First-principles data

SrLuAlO4 [I4mm]
functional: r2SCAN meta-GGA
calculated density: 7.24 g/cm3
energy relative to competing phases: 93 meV atom⁻¹
energy of cohesion: 6.40 eV/atom

B₃AsO₆ [#34]
functional: HSE06 hybrid DFT
calculated lowest direct bandgap: 5.79 eV

Mn₄Pt₃Sb₄ (manganese platinum antimonide) [#215]
functional: DFT (PBE)
maximum magnetic moment on an individual atom: 3.82 μB
magnetization: 0.81 T
unsigned degree of spin polarisation at E_F: 42 %
magnetic energy difference ΔE = E_other − E_FM (lowest-energy other order): 89 meV per magnetic atom

Ti₂VMnAs₂ (titanium vanadium manganese arsenide) [#115]
functional: r2SCAN meta-GGA
cell volume per atom: 14.8 A^3/atom

BaAuBO3 [P21/m]
functional: r2SCAN meta-GGA
calculated density: 6.86 g/cm3
energy relative to competing phases: 20 meV atom⁻¹
energy of cohesion: 5.60 eV/atom

BaCaI₄ (barium calcium iodide) [#12]
functional: r2SCAN+rVV10
cell volume per atom: 45.8 A^3/atom

BiAl₂SbO₆ [#146]
functional: r2SCAN+rVV10
cell volume per atom: 14.0 A^3/atom

CsLuSe2 [R-3m]
functional: r2SCAN meta-GGA
net magnetization: 0.00 Bohr magnetons per atom

MgMn₂ReO₆ (magnesium manganese rhenium oxide) [#146]
functional: r2SCAN+U
remark: the magnetic order is undecided
net magnetization: 0.00 Bohr magnetons per atom

Li2Rh2Be15 [P-6m2]
functional: DFT (PBE)
cell volume per atom: 9.1 A^3/atom

CoCrBr4 [P21212]
functional: r2SCAN+U+rVV10
cell volume per atom: 25.2 A^3/atom

chromium(III) nitride [#186], spin-restricted
functional: DFT (PBE)
calculated density: 6.72 g/cm3
energy of cohesion: 5.21 eV/atom
DOS at E_F: 0.59 per eV per atom
experiment: CrN (B1, Fm-3m): density = 6.1 g/cm³ (X-ray density); CrN (NaCl type, Fm-3m): cohesive energy = 5.14 eV per atom

CsCrF₅ (cesium chromium fluoride) [#62]
functional: r2SCAN+rVV10
maximum magnetic moment on an individual atom: 1.58 μB
magnetization: 0.00 T
magnetic energy difference ΔE = E_other − E_FM (lowest-energy other order): -9 meV per magnetic atom

Ba2B6O11 [Pm]
functional: r2SCAN meta-GGA
calculated density: 4.15 g/cm3
energy of cohesion: 6.60 eV/atom

NbNi₇Te₃ (niobium nickel telluride) [#63]
functional: r2SCAN+rVV10
formation energy: -0.18 eV/atom

Ti3PtB4 [Pmmm]
functional: DFT (PBE)
calculated density: 7.66 g/cm3
energy relative to competing phases: 34 meV atom⁻¹
energy of cohesion: 6.80 eV/atom
DOS at E_F: 0.30 per eV per atom